ordered Mg0.75Cd0.25O [Cmmm, #65], at a pressure of 5 GPa by PET-OMat-S (machine-learned potential) => Tr(κ_L)/3 at 300 K 8.547 W/m-K, mean κ_lat of the monoisotopic crystal at T = 300 K 8.786 W/m-K
ordered Mg0.75Zn0.25O [Pm-3m, #221], at a pressure of 15 GPa by PET-OMat-S+D3(BJ) (machine-learned potential) => Tr(κ_L)/3 at 300 K 42.00 W/m-K, mean κ_lat of the monoisotopic crystal at T = 300 K 45.22 W/m-K
ordered Mg0.5Cd0.5S [I-42d, #122] by PET-OMAD-S (machine-learned potential) => Tr(κ_L)/3 at 300 K 7.484 W/m-K, lattice thermal conductivity κ_⊥ (normal to c) at 300 K 7.387 W/m-K, lattice thermal conductivity κ_L along c at 300 K 7.679 W/m-K, mean κ_lat of the monoisotopic crystal at T = 300 K 7.647 W/m-K
NaLaAuP [F-43m, #216] by r2SCAN => Tr(κ_L)/3 at 300 K 1.049 W/m-K, mean κ_lat of the monoisotopic crystal at T = 300 K 1.049 W/m-K
MgZn2S2Te [Imm2, #44], -2.4% [100] uniaxial strain by PET-OMAD-S (machine-learned potential) => Tr(κ_L)/3 at 300 K 8.692 W/m-K, mean κ_lat of the monoisotopic crystal at T = 300 K 9.041 W/m-K
GaAl4N5 [R3m], at 4 GPa by PET-OMat-S (machine-learned potential) => Tr(κ_L)/3 at 300 K 136.6 W/m-K, lattice thermal conductivity κ_⊥ (normal to c) at 300 K 172.7 W/m-K, mean κ_lat of the monoisotopic crystal at T = 300 K 141.6 W/m-K
Sc2VPO8 [I-4m2, #119] by PET-MAD-S 1.6 (machine-learned potential) => Tr(κ_L)/3 at 300 K 6.367 W/m-K, lattice thermal conductivity κ_⊥ (normal to c) at 300 K 5.673 W/m-K, lattice thermal conductivity κ_L along c at 300 K 7.754 W/m-K, mean κ_lat of the monoisotopic crystal at T = 300 K 6.375 W/m-K
rock-salt BaO [Fm-3m, #225], at a pressure of 2 GPa by PET-OMat-S (machine-learned potential) => Tr(κ_L)/3 at 300 K 4.210 W/m-K, mean κ_lat of the monoisotopic crystal at T = 300 K 4.218 W/m-K [experiment: BaO (Fm-3m) at ambient pressure: thermal conductivity = 3 W/(m K) (ceramic, 298 K)]
CdHg2S3 [P3m1, #156] by r2SCAN (remark: doubtful) => Tr(κ_L)/3 at 300 K 1.126 W/m-K, lattice thermal conductivity κ_⊥ (normal to c) at 300 K 1.234 W/m-K, mean κ_lat of the monoisotopic crystal at T = 300 K 1.133 W/m-K
alpha-SnS, (100) biaxial strain, ε = -2% by PET-OMAD-S (machine-learned potential) (remark: doubtful: it relaxed to a cell whose proportions differ from the given one's by over 8%) => Tr(κ_L)/3 at 300 K 2.041 W/m-K, mean κ_lat of the monoisotopic crystal at T = 300 K 2.059 W/m-K [experiment: unstrained SnS (Pnma): thermal conductivity = 3.03 W/(m K) (single crystal, 298 K, lattice part, before Se alloying)]
ordered Mg0.25Cd0.75Te [P3m1, #156] by PET-OMat-S (machine-learned potential) => Tr(κ_L)/3 at 300 K 4.222 W/m-K, lattice thermal conductivity κ_⊥ (normal to c) at 300 K 4.431 W/m-K, lattice thermal conductivity κ_L along c at 300 K 3.805 W/m-K, mean κ_lat of the monoisotopic crystal at T = 300 K 4.292 W/m-K
ordered MgS0.5Te0.5 [P3m1, #156] by PET-OMat-S (machine-learned potential) => Tr(κ_L)/3 at 300 K 8.310 W/m-K, lattice thermal conductivity κ_⊥ (normal to c) at 300 K 9.043 W/m-K, lattice thermal conductivity κ_L along c at 300 K 6.845 W/m-K, mean κ_lat of the monoisotopic crystal at T = 300 K 8.679 W/m-K